DFT results

Rh5Pt (P-62m), neutral Rh-on-Pt antisite, 36-atom cell | SCAN+rVV10 | density of states within about 0.4 eV of the Fermi level 1.662 states/eV per atom
CrCdTlCl$_6$ (P312), neutral Cl$_{i}$ defect, 27-atom simulation cell, with respect to the elemental phases | r2SCAN meta-GGA (remark: doubtful: the cell, or its vacuum, may be too small for this result) | defect formation energy 1.1 eV
VWTa$_2$S$_8$ (P-6m2), Bi$_{Ta}$ defect, site fraction 1/6 | r2SCAN meta-GGA | density of states within about 0.4 eV of the Fermi level 0.299 states/eV per atom | spin polarisation near the Fermi level -9.89 % | largest spin moment on one atom 1.056 μB
AlGa$_7$Sb$_8$ (Cm), Sn$_{Ga}$ defect (site 5 of 7), site fraction 1/21 | MS-PBEl | calculated gap between filled and empty levels 0.000 eV
Cd5ZnSTe5 (Pmm2), neutral Te vacancy (site 2 of 5), 24-atom cell | HSE06 hybrid DFT | calculated widest gap near the Fermi level 1.349 eV | calculated gap between filled and empty levels 1.349 eV
GaIn$_6$NAs$_6$ (Cm) | r2SCAN+D4 | calculated gap between filled and empty levels 0.000 eV
ZnNiCu$_2$Te$_4$ (I-42m), Li$_{Cu}$ defect, site fraction 1/8 | r2SCAN meta-GGA | lattice constant a 5.882 Å | lattice constant c 11.81 Å | mean distance from the doped site to its 4 nearest neighbours 2.680 Å | change in volume per atom 1.094 %
La2Cu3Si (P63/mmc), (10-10) surface, 14.3 Å film | r2SCAN meta-GGA | mean distance to the nearest neighbour 2.670 Å | distance between the film's outermost nuclei 13.11 Å | shortest distance between two atoms 2.482 Å
digallium pentatelluride (I4/m), S$_{Ga}$ defect, site fraction 1/8 | r2SCAN meta-GGA | lattice constant a 8.146 Å | lattice constant c 6.969 Å | mean distance from the doped site to its 4 nearest neighbours 2.837 Å | change in volume per atom 0.724 %
trisilver arsenate (P-43n), Al$_{As}$ defect, site fraction 1/4 | DFT (PBEsol) | density of states within about 0.4 eV of the Fermi level 0.402 states/eV per atom
Hf8Sn (I4/mmm) | PET-OMAD-S (machine-learned potential) | volume 22 Å³/atom
InSbTe2 (R3m), (11-20) surface, 4.3 Å film | HSE06 hybrid DFT | ionization energy 5.0 eV
ZnMgS$_2$ (P-4m2) | HSE06 hybrid DFT | calculated widest gap near the Fermi level 3.817 eV | calculated gap between filled and empty levels 3.817 eV
In$_3$BAs$_2$Sb$_2$ (Cm), (010) surface, thickness t = 10.5 Å | r2SCAN meta-GGA | electron affinity 4.0 eV
Sc3Rh7P4 (C2/m), neutral Sc vacancy (14-fold site), 28-atom cell, from the pure elements | r2SCAN meta-GGA | defect formation energy 3.7 eV
In$_3$Se$_2$S$_2$ (Imma) | DFT (PBEsol) | volume 25 Å³/atom